Relaxed structures from a DFT study of one N2 molecule in amorphous Y2O3

They can include metastable forms, forms that only their symmetry keeps from distorting, and reference structures, such as a clean host or a free molecule. Many lattices were held, and may come from another functional. Learned potentials proposed many of the starting structures, and made any amorphous part.

A cell of the film with one added N2 (2 N, 63 O and 42 Y atoms), relaxed in r2SCAN+rVV10:
107
Lattice="11.6058 -0.071 -0.1153 -0.0698 11.7476 0.0188 -0.1129 0.0181 11.4918" pbc="T T T"
O 4.303 3.59 -0.009
O 4.055 9.489 0.028
O 3.929 0.661 0.13
O 5.017 6.829 0.058
O 7.645 8.774 0.064
O 1.3 2.385 0.239
Y 9.118 7.069 0.157
O 9.938 11.42 0.285
O 7.45 2.764 0.37
Y 2.931 7.647 0.467
O 6.951 11.592 0.464
Y 11.377 9.817 0.878
Y 8.738 1.189 1.221
O 10.209 5.345 1.308
Y 11.366 3.443 1.388
Y 5.006 10.936 1.508
Y 2.062 0.78 1.674
O 1.288 8.431 1.721
Y 7.95 4.478 1.808
Y 3.607 4.28 1.945
O 10.062 8.379 2.013
Y 5.746 6.984 2.098
O 7.895 6.779 2.184
O 5.776 4.652 2.295
O 3.534 6.563 2.273
Y 8.177 9.539 2.297
O 5.966 9.15 2.432
O 9.341 2.87 2.563
O 1.24 4.795 2.574
Y -0.017 6.728 2.666
O 3.115 2.302 2.939
O 0.418 11.128 2.885
O 3.242 11.173 2.921
O 8.86 11.642 3.123
O 0.176 2.28 3.42
O 5.842 11.699 3.518
Y 1.846 9.591 3.711
Y 10.831 0.458 4.127
O 7.98 4.607 4.159
O 3.643 4.586 4.319
O 1.307 7.423 4.281
Y 1.786 3.47 4.404
Y 8.25 6.819 4.392
Y 4.103 0.929 4.541
Y 9.962 3.74 4.542
O 10.404 6.193 4.5
Y 3.387 6.732 4.5
O 5.765 6.734 4.481
O 8.001 9.062 4.484
Y 7.508 0.892 4.61
Y 5.826 4.314 4.553
O 3.68 8.897 4.639
Y 5.684 9.669 4.601
O 9.259 1.892 5.413
O 5.834 2.178 5.36
O 2.755 2.107 5.902
O 1.189 9.645 5.913
Y 0.015 7.58 5.991
O 0.177 3.739 6.052
O 4.367 11.165 6.109
O 11.289 0.433 6.314
O 7.635 11.379 6.382
O 7.978 7.067 6.546
O 5.767 4.716 6.637
O 5.852 9.03 6.648
O 3.442 7.051 6.737
N 8.866 4.416 6.788
Y 5.821 6.836 6.921
Y 8.254 9.134 6.852
Y 3.29 9.28 6.913
Y 1.12 2.018 7.227
O 10.459 8.71 7.355
Y 9.159 0.995 7.553
Y 5.221 2.897 7.58
N 8.242 4.875 7.599
O 0.69 6.417 7.646
Y 0.146 10.553 7.741
Y 5.839 11.116 7.845
Y 11.2 4.504 8.07
Y 2.79 5.864 8.484
O 10.183 2.589 8.633
O 1.429 3.695 8.74
O 1.607 9.374 8.819
O 7.242 9.45 8.812
O 4.37 9.883 8.848
O 4.513 1.176 8.94
O 3.992 4.097 8.873
O 10.093 11.327 8.888
O 1.456 0.708 8.968
O 5.093 6.719 8.977
O 7.458 0.536 9.141
O 6.676 3.289 9.232
Y -0.017 7.651 9.417
O 10.212 5.686 9.636
Y 2.847 2.574 10.133
Y 8.681 3.743 10.148
Y 2.839 10.944 10.068
Y 5.617 8.515 10.19
O 1.834 6.727 10.277
Y 8.442 10.479 10.298
Y 11.293 0.966 10.357
Y 5.52 5.007 10.38
Y 5.997 1.513 10.634
O 10.32 8.684 10.667
O 7.615 5.425 11.125
O 9.986 2.437 11.378
O 1.069 11.263 11.482

A cell of the film with one added N2 (2 N, 63 O and 42 Y atoms), relaxed in r2SCAN+rVV10:
107
Lattice="11.6058 -0.071 -0.1153 -0.0698 11.7476 0.0188 -0.1129 0.0181 11.4918" pbc="T T T"
O 4.255 9.552 0.042
O 3.916 0.712 0.058
O 5.109 6.947 0.133
O 7.651 8.973 0.098
O 1.248 2.596 0.282
O 7.315 2.868 0.288
Y 9.032 7.27 0.283
O 9.898 11.451 0.338
O 7.048 0.02 0.404
Y 2.935 7.788 0.455
O 10.878 5.931 0.746
Y 11.515 9.848 0.668
Y 8.718 1.362 1.182
Y 11.347 3.744 1.256
Y 5.105 11.057 1.479
Y 2.07 0.903 1.562
Y 7.689 4.517 1.763
O 1.313 8.566 1.84
Y 3.384 4.481 1.892
O 10.058 8.573 1.908
O 7.858 6.725 2.146
Y 5.659 7.147 2.206
O 9.4 3.282 2.319
O 5.586 4.763 2.261
Y 8.259 9.784 2.297
O 3.471 6.779 2.368
O 6.075 9.286 2.433
O 0.452 11.343 2.619
O 1.14 4.938 2.687
O 3.275 11.257 2.695
Y 0.07 6.943 2.77
O 2.97 2.394 2.95
O 8.86 0.134 3.099
O 5.895 0.06 3.484
O 0 2.537 3.56
Y 1.925 9.838 3.645
Y 10.85 0.573 4.04
O 7.814 4.544 4.136
O 3.477 4.741 4.22
O 10.275 6.168 4.307
Y 9.912 3.824 4.446
Y 8.156 6.777 4.377
O 8.016 9.017 4.424
N 11.12 9.562 4.4
Y 3.937 0.853 4.498
Y 1.724 3.536 4.534
Y 5.631 4.383 4.55
O 5.757 6.777 4.526
O 3.768 9.021 4.558
Y 5.825 9.755 4.604
Y 7.371 1.037 4.714
Y 3.33 6.87 4.651
O 1.202 7.573 4.705
N 10.306 9.806 5.132
O 9.239 1.975 5.319
O 5.665 2.303 5.363
O 2.148 11.169 5.36
O 2.809 2.215 5.996
O 0.069 4.387 6.039
Y 11.48 6.708 6.142
O 4.767 11.31 6.097
O 11.242 0.404 6.194
O 7.754 11.346 6.331
O 5.082 4.88 6.595
O 8.027 6.925 6.561
O 6.002 9.023 6.627
Y 8.387 9.037 6.814
Y 3.417 9.615 6.772
O 3.451 7.378 6.855
Y 5.858 6.858 6.956
Y 1.609 0.692 7.055
O 10.579 8.424 7.196
Y 9.424 0.859 7.321
Y 4.631 2.949 7.395
Y 6.044 11.087 7.842
O 1.818 10.541 8.14
Y 0.158 3.932 8.207
O 0.838 6.213 8.181
O 9.959 2.547 8.478
O 2.922 3.988 8.529
Y 2.992 6.115 8.62
O 7.406 9.448 8.801
O 4.49 9.855 8.826
O 4.226 1.234 8.888
O 1.034 1.939 8.87
Y -0.067 9.615 8.876
O 10.167 11.246 8.959
O 6.3 3.449 9.148
O 5.213 6.65 9.056
O 7.408 0.612 9.154
O 10.483 4.938 9.533
Y 8.664 3.705 9.883
Y 2.929 10.77 10.126
Y 2.78 2.537 10.208
Y 5.724 8.542 10.212
Y 11.184 1.138 10.272
Y 0.106 6.655 10.327
Y 8.347 10.688 10.334
O 1.475 8.802 10.368
Y 5.892 1.637 10.509
O 10.377 8.509 10.475
Y 5.633 5.058 10.581
O 2.163 6.059 10.785
O 7.773 5.478 11.089
O 1.023 11.51 11.177
O 9.912 2.549 11.302
O 4.162 3.685 11.405

A cell of the film with one added N2 (2 N, 63 O and 42 Y atoms), relaxed in r2SCAN+rVV10:
107
Lattice="11.6058 -0.071 -0.1153 -0.0698 11.7476 0.0188 -0.1129 0.0181 11.4918" pbc="T T T"
O 4.349 3.621 -0.027
O 5.057 6.9 0.048
O 4.098 9.548 0
O 3.981 0.709 0.094
Y 9.159 7.141 0.141
O 7.687 8.845 0.051
O 1.341 2.443 0.196
O 9.982 11.484 0.262
O 7.493 2.833 0.355
Y 2.972 7.708 0.444
O 6.988 11.669 0.417
Y 11.419 9.882 0.849
Y 8.775 1.248 1.2
Y 11.404 3.5 1.348
O 10.245 5.402 1.274
Y 5.064 10.987 1.48
Y 2.129 0.83 1.615
O 1.329 8.493 1.694
Y 7.98 4.546 1.787
Y 3.621 4.343 1.908
O 10.117 8.436 1.984
Y 5.783 7.047 2.09
O 7.94 6.855 2.189
O 5.8 4.718 2.261
O 3.569 6.634 2.257
Y 8.231 9.561 2.307
O 6.015 9.21 2.42
O 9.366 2.938 2.513
O 1.278 4.852 2.519
Y 0.024 6.784 2.635
O 3.141 2.359 2.893
O 0.471 11.199 2.853
O 3.292 11.222 2.881
O 8.901 11.69 3.108
O 0.159 2.369 3.407
O 5.957 0.01 3.47
Y 1.888 9.647 3.678
Y 10.873 0.505 4.107
O 8.001 4.637 4.139
O 3.653 4.637 4.27
O 1.345 7.477 4.253
Y 1.803 3.515 4.367
Y 8.276 6.837 4.405
Y 4.128 0.976 4.508
Y 10.006 3.784 4.47
Y 5.829 4.36 4.509
O 10.44 6.237 4.464
Y 3.423 6.786 4.489
O 5.803 6.787 4.457
O 8.051 9.083 4.492
Y 7.543 0.947 4.593
O 3.717 8.955 4.617
Y 5.723 9.726 4.587
O 5.855 2.234 5.339
O 9.301 1.956 5.371
O 2.667 2.061 5.795
O 1.216 9.705 5.882
O 0.181 3.81 6.017
Y 0.049 7.633 5.959
O 4.425 11.212 6.074
O 11.283 0.473 6.302
O 7.684 11.423 6.358
O 5.606 4.807 6.572
O 8.014 7.043 6.576
O 5.909 9.076 6.627
O 3.469 7.129 6.723
Y 8.284 9.151 6.844
Y 5.847 6.893 6.908
Y 3.316 9.345 6.889
N 7.978 3.848 6.981
N 8.821 4.585 7.038
Y 1.106 2.072 7.201
O 10.492 8.754 7.333
Y 9.203 1.05 7.526
Y 5.364 2.972 7.589
O 0.737 6.486 7.618
Y 0.169 10.599 7.718
Y 5.883 11.182 7.819
Y 11.238 4.581 8.02
Y 2.845 5.9 8.453
O 10.285 2.629 8.602
O 1.5 3.782 8.668
O 1.641 9.433 8.795
O 7.278 9.526 8.799
O 4.409 9.946 8.817
O 1.504 0.773 8.936
O 4.572 1.261 8.901
O 4.071 4.145 8.869
O 10.124 11.38 8.871
O 5.141 6.776 8.967
O 7.489 0.638 9.096
O 6.752 3.425 9.248
Y 0.036 7.704 9.396
O 10.241 5.728 9.61
Y 2.879 11 10.037
Y 2.894 2.638 10.071
Y 8.761 3.835 10.144
O 1.886 6.775 10.249
Y 5.656 8.578 10.169
Y 11.335 1.028 10.324
Y 8.473 10.556 10.284
Y 5.561 5.074 10.394
Y 6.029 1.598 10.63
O 10.369 8.739 10.641
O 7.659 5.501 11.122
O 10.024 2.491 11.348
O 1.113 11.314 11.443

A cell of the film with one added N2 (2 N, 63 O and 42 Y atoms), relaxed in r2SCAN+rVV10:
107
Lattice="11.6058 -0.071 -0.1153 -0.0698 11.7476 0.0188 -0.1129 0.0181 11.4918" pbc="T T T"
O 7.749 8.736 0.044
O 4.118 9.523 0.028
O 3.981 0.771 0.11
Y 9.227 7.004 0.12
O 5.107 6.952 0.164
O 10.011 11.425 0.298
O 1.274 2.289 0.426
O 7.343 2.696 0.365
O 6.992 11.496 0.416
Y 2.992 7.686 0.543
Y 11.43 9.816 0.915
Y 8.727 1.148 1.174
Y 11.316 3.417 1.387
O 10.227 5.335 1.387
Y 5.061 10.923 1.508
Y 2.113 0.698 1.719
Y 7.981 4.439 1.821
O 1.324 8.422 1.807
Y 3.492 4.301 1.996
O 10.101 8.33 1.983
O 5.752 4.598 2.204
O 7.918 6.741 2.229
Y 5.766 6.939 2.222
Y 8.162 9.442 2.242
O 3.548 6.556 2.345
O 5.957 9.12 2.414
O 9.347 2.809 2.518
O 1.255 4.756 2.576
Y 0.037 6.676 2.722
O 3.311 11.092 2.942
O 0.503 11.169 2.901
O 3.097 2.25 2.988
O 8.887 11.579 3.094
O 0.115 2.42 3.54
O 5.89 11.662 3.495
Y 1.888 9.552 3.781
Y 10.86 0.521 4.152
O 8.006 4.518 4.167
O 3.657 4.548 4.308
Y 8.327 6.707 4.443
O 1.346 7.356 4.364
Y 4.158 0.869 4.522
Y 1.817 3.432 4.493
N 10.222 8.834 4.508
O 7.884 8.931 4.459
Y 7.548 0.825 4.594
Y 10.029 3.693 4.584
Y 5.843 4.242 4.572
O 10.491 6.013 4.573
O 5.815 6.615 4.55
Y 3.433 6.676 4.595
Y 5.713 9.62 4.618
N 10.572 9.892 4.643
O 3.726 8.825 4.658
O 9.315 1.812 5.343
O 5.864 2.113 5.356
O 2.937 2.096 5.933
O 1.313 9.583 5.987
Y 0.117 7.412 6.114
O 4.474 11.096 6.089
O 0.241 3.696 6.21
O 11.455 0.5 6.328
O 7.741 11.312 6.379
O 5.526 4.633 6.65
O 8.07 6.912 6.61
O 5.94 8.914 6.662
O 3.5 7.029 6.817
Y 8.298 9.021 6.878
Y 5.911 6.705 6.992
Y 3.359 9.239 6.951
Y 1.308 2.016 7.336
O 10.548 8.639 7.423
Y 9.171 1.058 7.501
Y 4.861 2.795 7.479
Y 0.231 10.557 7.746
O 0.775 6.253 7.789
Y 5.923 11.069 7.826
O 9.306 3.135 8.126
Y 11.05 4.434 8.22
O 3.063 3.693 8.394
Y 2.899 5.903 8.582
O 1.703 9.328 8.801
O 7.343 9.428 8.816
O 1.554 0.496 8.92
O 4.556 0.966 8.86
O 4.484 9.796 8.854
O 10.175 11.452 8.88
O 7.526 0.578 9.12
O 5.124 6.543 9.077
O 0.555 2.933 9.258
O 6.193 3.34 9.361
Y 0.05 7.652 9.461
O 10.243 5.822 9.747
Y 2.928 10.899 10.014
Y 8.414 3.625 10.056
Y 5.709 8.508 10.24
Y 2.664 2.541 10.274
Y 8.578 10.454 10.279
Y 11.409 0.946 10.378
O 1.91 6.78 10.352
Y 5.973 1.392 10.536
Y 5.529 5.05 10.68
O 10.384 8.747 10.673
O 9.926 2.45 11.23
O 7.646 5.383 11.166
O 3.679 4.091 11.318
O 1.162 11.215 11.493

A cell of the film (63 O and 42 Y atoms), relaxed in r2SCAN+rVV10:
105
Lattice="11.6058 -0.071 -0.1153 -0.0698 11.7476 0.0188 -0.1129 0.0181 11.4918" pbc="T T T"
O 3.901 0.721 0.071
O 5.148 6.967 0.144
O 7.633 9.008 0.103
O 4.263 9.558 0.052
O 1.238 2.531 0.263
O 7.32 2.89 0.314
Y 9.018 7.319 0.283
O 7.039 0.059 0.4
O 9.889 11.396 0.413
Y 2.951 7.796 0.459
O 10.906 6.14 0.698
Y 11.51 9.792 0.686
Y 11.303 3.936 0.785
Y 8.744 1.37 1.2
Y 5.097 11.073 1.496
Y 1.999 0.891 1.649
Y 7.734 4.525 1.779
O 1.334 8.537 1.832
Y 3.374 4.461 1.895
O 10.056 8.573 1.932
O 7.858 6.727 2.149
O 9.586 3.383 2.184
O 5.601 4.767 2.243
Y 5.663 7.155 2.224
Y 8.286 9.803 2.319
O 3.466 6.764 2.368
O 6.098 9.298 2.461
O 1.052 4.829 2.573
O 0.405 11.203 2.709
O 3.249 11.24 2.706
Y 0.086 6.904 2.757
O 2.999 2.38 2.949
O 8.805 0.149 3.107
O 5.87 0.073 3.504
Y 1.914 9.793 3.664
O 0.044 2.3 3.845
O 7.85 4.485 4.097
Y 10.787 0.379 4.156
O 3.473 4.748 4.195
O 10.294 6.149 4.291
Y 10.021 3.754 4.379
Y 8.195 6.767 4.383
Y 3.922 0.837 4.513
Y 1.72 3.503 4.525
Y 5.637 4.391 4.538
O 5.78 6.763 4.536
O 8.098 9.041 4.466
O 3.799 9.015 4.567
Y 5.848 9.772 4.623
Y 7.354 1.073 4.722
Y 3.339 6.871 4.664
O 1.202 7.652 4.655
O 9.255 1.933 5.303
O 5.638 2.322 5.378
O 2.137 11.142 5.376
O 2.786 2.192 6.015
O 0.145 4.44 6.001
Y 11.483 6.765 6.087
O 4.768 11.314 6.113
O 11.12 0.128 6.301
O 7.736 11.371 6.335
O 5.039 4.897 6.589
O 8.038 6.934 6.568
O 5.992 9.021 6.64
Y 8.397 9.07 6.782
Y 3.42 9.632 6.783
O 3.408 7.386 6.859
Y 1.514 0.662 7.019
Y 5.87 6.858 6.965
O 10.582 8.543 7.042
Y 9.366 0.921 7.364
Y 4.58 2.954 7.378
Y 6.045 11.117 7.859
O 9.822 2.843 8.187
Y 0.195 3.939 8.21
O 0.751 6.249 8.187
O 1.817 10.576 8.165
O 2.826 3.98 8.509
Y 2.975 6.11 8.605
O 7.405 9.493 8.803
Y -0.107 9.659 8.803
O 4.487 9.879 8.838
O 4.248 1.268 8.903
O 0.964 1.9 8.856
O 10.156 11.3 9.016
O 7.442 0.678 9.137
O 5.189 6.646 9.061
O 6.312 3.482 9.172
Y 8.63 3.657 9.842
O 10.848 4.644 9.962
Y 2.768 2.522 10.21
Y 5.726 8.564 10.208
Y 2.92 10.771 10.15
Y 11.251 1.047 10.342
Y 0.143 6.729 10.309
O 10.336 8.542 10.406
O 1.451 8.813 10.357
Y 8.345 10.721 10.352
Y 5.881 1.666 10.535
Y 5.657 5.075 10.613
O 2.184 6.094 10.766
O 7.861 5.471 11.046
O 9.842 2.412 11.181
O 1.043 11.472 11.272
O 4.156 3.691 11.374

A cell of the film (63 O and 42 Y atoms), relaxed in r2SCAN+rVV10:
105
Lattice="11.6058 -0.071 -0.1153 -0.0698 11.7476 0.0188 -0.1129 0.0181 11.4918" pbc="T T T"
O 4.953 6.9 0.028
O 4.026 0.72 0.109
O 1.254 11.375 0.068
O 7.686 8.875 0.151
O 4.172 9.505 0.154
O 1.587 2.559 0.288
O 7.583 2.806 0.316
Y 0.127 4.352 0.393
Y 9.091 7.145 0.354
O 10.044 11.45 0.362
O 7.172 -0.044 0.53
Y 2.86 7.687 0.497
Y 11.456 9.836 0.896
Y 8.955 1.326 1.294
Y 3.474 4.337 1.542
O 10.144 5.333 1.489
Y 5.119 10.997 1.542
Y 2.127 0.875 1.69
Y 7.777 4.471 1.825
O 1.409 8.591 1.883
Y 5.735 7.116 2.08
O 10.107 8.411 2.114
O 5.603 4.68 2.24
O 3.533 6.576 2.234
O 7.834 6.766 2.238
O 1.291 4.829 2.338
Y 8.288 9.691 2.419
O 6.062 9.239 2.524
Y 0.037 6.752 2.726
O 3.297 2.549 2.855
O 8.409 2.643 2.948
O 0.477 11.238 2.895
O 3.316 11.26 2.88
O 9.023 11.666 3.213
O 11.29 2.449 3.309
O 5.972 0.036 3.531
Y 1.842 9.765 3.826
Y 1.596 3.408 4.088
Y 11.026 0.555 4.302
Y 9.79 3.731 4.333
O 7.784 4.71 4.287
O 5.696 6.721 4.443
Y 8.303 6.825 4.425
Y 3.382 6.923 4.375
O 1.274 7.548 4.356
Y 4.104 0.941 4.47
Y 7.613 1.128 4.472
Y 5.6 4.39 4.507
O 10.462 6.099 4.571
O 3.744 9.052 4.639
O 8.038 9.077 4.559
Y 5.804 9.815 4.669
O 3.224 4.758 4.816
O 1.935 1.338 4.999
O 5.765 2.302 5.336
O 9.411 1.956 5.459
O 0.795 3.74 6.241
Y 0.07 7.522 6.151
O 1.302 9.588 6.197
O 4.413 11.303 6.161
O 7.631 11.477 6.373
O 11.274 0.32 6.546
O 8.001 7.018 6.57
O 5.141 4.745 6.728
O 3.487 7.091 6.668
O 5.872 9.037 6.682
Y 2.763 5.024 6.948
Y 5.85 6.824 6.886
Y 8.286 9.114 6.898
Y 3.431 9.287 6.916
Y 1.456 1.7 7.103
O 10.451 8.661 7.393
Y 9.216 0.996 7.511
Y 5.383 2.769 7.545
O 0.766 6.199 7.735
O 3.205 3.075 7.856
Y 5.914 11.165 7.901
Y 11.18 4.217 8.009
Y 0.188 10.415 8.028
O 9.394 3.056 8.162
O 1.712 0.323 8.854
O 7.331 9.601 8.857
O 4.405 9.854 8.878
O 4.734 1.106 8.951
O 5.729 6.838 8.994
O 0.71 2.795 9.108
O 10.186 11.455 9.057
O 7.529 0.644 9.199
O 6.507 3.455 9.27
O 1.521 9.09 9.43
Y 0.13 7.314 9.677
O 10.465 5.264 9.884
Y 2.88 2.334 9.995
Y 8.633 3.769 10.092
Y 5.742 8.593 10.221
Y 2.9 10.778 10.201
Y 11.462 1.032 10.397
Y 5.645 5.221 10.353
Y 8.467 10.65 10.39
Y 6.078 1.566 10.67
O 10.431 8.504 10.782
O 4.073 3.813 11.011
O 7.642 5.498 11.183
O 1.271 6.265 11.235
O 10.161 2.586 11.317
